Simulation summary

Calculations on BaSrTa2O6 in P4/mmm with PBE yield a volume of 14 Å3/atom.